Calculated properties

Q: What does Boltzmann equation in PET-MAD, on a structure that the potential relaxed and DFT didn't give for MgCaTe2 (No. 166) (temperature: 300)?
A: The average κL at 300 K (MLIP, BTE) is 3.44 W/m·K, the highest principal lattice thermal conductivity at 300 K from the Peierls–Boltzmann equation with a machine-learned force field is 3.98 W/m·K, the lowest directional lattice thermal conductivity at 300 K from the Boltzmann transport equation with a machine-learning interatomic potential is 3.17 W/m·K, the ratio of maximum to minimum directional lattice thermal conductivity at 300 K from the Boltzmann transport equation with a machine learning interatomic potential is 1.25, the isotropic average of κl at 300 K in the absence of isotopic disorder (MLFF-based Boltzmann transport calculation) is 3.49 W/m·K and the MLIP-BTE average phonon linewidth normalized by frequency at 300 K is 4.36 %.

Task: estimate the phonons alone in PBEsol, at 300 K result for orthorhombic Cu3Ge.
Answer: electron MFP at 300 K 13.3 nm

Q: What does DFT-r2SCAN give for RbGeF3 (R3m)?
A: The formation energy per atom is -2.57 eV per atom.

Task: estimate the DFT-r2SCAN result for a (01-2) slab of Ba4LiGe2ON5 (No. 2).
Answer: ionization energy 1.98 eV

Task: estimate the a fit to the RPA's screening (on r2SCAN's bands) result for BeGaAsTe (Pmn21).
Answer: range-separation parameter μ 1.20 Å⁻¹

Q: What does HSE06+D3 give for CdAgCsTe2 (No. 62) (temperature: 300)?
A: The HSE06 BTE lattice thermal conductivity κL in the best-conducting direction at 300 K is 0.66 W/m·K, the average lattice thermal conductivity without isotope scattering at 300 K from the Boltzmann transport equation using HSE06 is 0.61 W/m·K, the proportion of heat-carrying phonon scattering due to 4-phonon interactions at 300 K (Peierls-Boltzmann equation, HSE06 hybrid functional) is 15.4 %, the Λ50 at 300 K (phonon BTE, HSE06) is 14.8 nm, the κL along a at 300 K (HSE06, BTE) is 0.51 W/m·K and the bb component of the lattice thermal conductivity tensor at 300 K (BTE with HSE06 force constants) is 0.66 W/m·K.

Task: estimate the HSE06+D3 result for ordered W0.5Mo0.5TeSe (No. 187).
Answer: net spin moment 0.00 μB/atom

Q: What does r2SCAN+rVV10 give for PdBa4As2 (No. 166) (remark: without scattering by electrons; metallic, and in good metals electrons carry most of the heat; the lattice part leaves out scattering by electrons, so may be too high)?
A: The lattice thermal conductivity κa at 300 K from r2SCAN BTE calculations is 1.09 W/m·K, the lattice thermal conductivity along the b axis at 300 K (BTE, r2SCAN) is 1.09 W/m·K, the κL,c(300 K) from DFT (r2SCAN) + phonon BTE is 1.01 W/m·K, the isotopically pure average lattice thermal conductivity at 300 K (r2SCAN, BTE) is 1.07 W/m·K and the max. principal κL (300 K, BTE, r2SCAN) is 1.09 W/m·K.